Computed values

Q: What does transition-state theory on r²SCAN+rVV10 give for the reaction Mo(NMe2)4 → C8H23MoN4* + H* (by C-H scission; Mo(NMe2)4 = tetrakis(dimethylamido)molybdenum) at a full inhibitor layer of butanethiol (bound by BuSH → C4H9S* + ½ H2; 6.1 per nm²), less one molecule per cell, on clean W(110) (1.48 nm² cell, gas at 10 Pa) (remark: not checked against measurements; from a constrained structure, not a true saddle; the final products' energy is unknown; the reference layer relaxed to a lower form; with estimated vibrations)?
A: The common logarithm of the net per-site reaction rate in s⁻¹ at 150 °C, competition from other reactions ignored is -47.4, the common logarithm of the net per-site reaction rate in s⁻¹ at 250 °C, competition from other reactions ignored is -39.5 and the common logarithm of the net per-site reaction rate in s⁻¹ at 350 °C, competition from other reactions ignored is -34.1.

Task: estimate the transition-state theory on rev-vdW-DF2//r²SCAN+rVV10 result for bis(1-dimethylamino-2-propoxo)copper adsorbed on a full inhibitor layer of (dimethylamino)trimethylsilane (bound by SiMe3(NMe2) + H* → SiC3H9* + C2H7N; 2.8 per nm²), less one molecule per cell, on amorphous SiO2 with 4.1 OH per nm² (1.45 nm² cell) (remark: not checked against measurements; one patch of a glass that a learned potential made; the slab has a lower form; with estimated vibrations).
Answer: Arrhenius activation energy for molecular desorption (250 °C) 0.85 eV, log10 of the rate coefficient for molecular desorption in s⁻¹ at 150 °C 8.8, log10 of the rate coefficient for molecular desorption in s⁻¹ at 250 °C 10.8 and log10 of the rate coefficient for molecular desorption in s⁻¹ at 350 °C 12.1

Q: What does optB88-vdW//r²SCAN+rVV10 give for the reaction O-H* + Hf(NMe2)4 → O-Hf(NMe2)3* + HNMe2 (Hf(NMe2)4 = tetrakis(dimethylamido)hafnium) on hydroxylated rutile SnO2(110), with 4.7 terminal OH and 4.7 bridging OH per nm² (1.29 nm² cell) (remark: not checked against measurements; includes a surface proton's move; sensitive to the slab's thickness)?
A: The reaction energy with the products still adsorbed, referenced to the separated reactants is -2.28 eV, the ΔE, separated reactants → separated products is -1.92 eV and the desorption energy of the gaseous by-product is 0.35 eV.

Task: estimate the transition-state theory on ωB97M-V//r²SCAN+rVV10 result for the reaction RuCp2 → Ru(C5H5)* + C5H5* (opening one of the surface's Si-Si bonds; RuCp2 = bis(cyclopentadienyl)ruthenium) on H/Si(110) (1 H on each first-layer Si) (1.25 nm² cell, gas at 10 Pa) (remark: r2SCAN+rVV10 missed its lab check on sticking probabilities; from a constrained structure, not a true saddle; the product isn't quite the equation's; with estimated vibrations).
Answer: common logarithm of the net per-site reaction rate in s⁻¹ at 150 °C, competition from other reactions ignored -37.6, common logarithm of the net per-site reaction rate in s⁻¹ at 250 °C, competition from other reactions ignored -30.2, common logarithm of the net per-site reaction rate in s⁻¹ at 350 °C, competition from other reactions ignored -25.1 and common logarithm of the net per-site reaction rate in s⁻¹ at 450 °C, competition from other reactions ignored -21.5